First-principles data

| Compound | Space group | System | Functional | Remark | Result |
|---|---|---|---|---|---|
| WSeTe | - | ultrathin sheet, +2.25% uniaxial strain along a shortest lattice vector, other dimensions held | PBEsol | - | energy relative to the unstrained cell 5.404 meV/atom; uniaxial stress, positive in tension 2.304 N/m |
| anatase TiO₂ | No. 141 | -0.75% biaxial strain in the (001) plane | PBEsol | - | energy relative to the unstrained cell 1.159 meV/atom; mean in-plane stress, positive in tension -2.081 GPa |
| fluorite-type NiSi₂ | - | -2.4% uniaxial strain along [001] | GFN1-xTB (tight binding) | - | energy relative to the unstrained cell -0.228 meV/atom; uniaxial stress, positive in tension -0.081 GPa |
| alpha-CuInSe₂ | - | +1% uniaxial strain along [001] | PBE | - | energy relative to the unstrained cell 0.185 meV/atom |
| ordered Sc₀.₅Al₀.₅N | No. 166 | +1% biaxial strain in the (0001) plane | CHGNet 0.3.0+D3(BJ) (machine-learned potential) | - | energy relative to the unstrained cell 1.901 meV/atom; mean in-plane stress, positive in tension 3.374 GPa |
| BaSr₂Sn₃O₉ | No. 123 | +2.4% uniaxial strain along [110] | r²SCAN | - | energy relative to the unstrained cell 5.685 meV/atom; uniaxial stress, positive in tension 5.776 GPa |
| SnSi₂ | No. 74 | +4.5% shear strain between [100] and [001] | SevenNet-l3i5 (machine-learned potential) | - | energy relative to the unstrained cell 6.109 meV/atom; shear stress 1.753 GPa |
| 8H-ZnS | - | -0.75% uniaxial strain along [0001] | Stillinger-Weber (force field) | - | energy relative to the unstrained cell 0.208 meV/atom; uniaxial stress, positive in tension -0.526 GPa |
| SnSi₂O₆ | No. 5 | +1.5% biaxial strain in the (001) plane, other dimensions held | PET-OMAD-S (machine-learned potential) | - | energy relative to the unstrained cell 1.120 meV/atom; mean in-plane stress, positive in tension 0.828 GPa |
| Cd3ZnTe2Se2 | Pm | -0.75% biaxial strain in the (001) plane | Stillinger-Weber (force field) | - | energy relative to the unstrained cell 0.988 meV/atom; mean in-plane stress, positive in tension -0.712 GPa |
| SrCaTi2O6 | Cmmm | +1% biaxial strain in the (001) plane | PBE | - | energy relative to the unstrained cell 1.936 meV/atom; mean in-plane stress, positive in tension 2.852 GPa |
| Cr₂VAs₂I₂ | No. 12 | -2% biaxial strain in the (001) plane | PBEsol | doubtful: the cells may differ in a second way, such as a distortion that only some of them made, so their differences needn't come from the stated change | energy relative to the unstrained cell 6.203 meV/atom; mean in-plane stress, positive in tension 0.206 GPa |
| orthorhombic BaTiO₃ | - | -1% biaxial strain in the (001) plane | PET-OMAD-S (machine-learned potential) | - | energy relative to the unstrained cell 2.729 meV/atom; mean in-plane stress, positive in tension -3.497 GPa |
| WMoO6 | P4mm | -1.6% biaxial strain in the (001) plane | PET-OMat-S (machine-learned potential) | - | energy relative to the unstrained cell 9.531 meV/atom; mean in-plane stress, positive in tension -6.592 GPa |
| ordered AlP₀.₂₅Sb₀.₇₅ | No. 115 | +1.5% shear strain between [001] and [110] | PET-MAD-S 1.6 (machine-learned potential) | - | energy relative to the unstrained cell 0.695 meV/atom; shear stress 0.597 GPa |
| CdS | No. 194 | -1% uniaxial strain along [11-20] | MACE-MPA-0+D3(BJ) (machine-learned potential) | - | energy relative to the unstrained cell 0.422 meV/atom; uniaxial stress, positive in tension -0.670 GPa |
| SrC2N2S2 | C2/c | -0.8% uniaxial strain along [010] | PBE | - | energy relative to the unstrained cell 0.094 meV/atom; uniaxial stress, positive in tension -0.182 GPa |
| NbWCN | Pmm2 | +4.5% shear strain between [010] and [001] | PET-OMat-S (machine-learned potential) | - | energy relative to the unstrained cell 14.31 meV/atom; shear stress 9.457 GPa |
| Co₂Ni₂Cu | No. 166 | +1.5% biaxial strain in the (0001) plane | PET-OMat-S (machine-learned potential) | - | energy relative to the unstrained cell 5.972 meV/atom; mean in-plane stress, positive in tension 5.591 GPa |
| As | - | ultrathin sheet, +1% biaxial strain in its plane | PBE+D3 | - | energy relative to the unstrained cell 1.735 meV/atom; mean in-plane stress, positive in tension 0.643 N/m |
| Ga₂AlAs₃ | No. 44 | -2% biaxial strain in the (001) plane | GFN1-xTB (tight binding) | - | energy relative to the unstrained cell 5.120 meV/atom; mean in-plane stress, positive in tension -1.825 GPa |
| Co₃Ag | No. 47 | -1.5% biaxial strain in the (001) plane | PBEsol | doubtful | energy relative to the unstrained cell 4.524 meV/atom |
| LiAgTa2O6 | R32 | +3% biaxial strain in the (0001) plane, other dimensions held | PBEsol | - | energy relative to the unstrained cell 19.51 meV/atom; mean in-plane stress, positive in tension 8.803 GPa |
| In₄AsN₃ | No. 215 | +1.5% uniaxial strain along [111] | PBE | - | energy relative to the unstrained cell 1.451 meV/atom; uniaxial stress, positive in tension 1.875 GPa |